cubic metallic rhodium (Fm-3m), vanadium atoms randomly occupying rhodium lattice sites, concentration of 12.0 per 100 host sites by PBEsol => shortest V–V distance 2.68 Å, smallest separation between any vanadium atom and its nearest rhodium neighbour 2.51 Å, shortest Rh–Rh distance 2.57 Å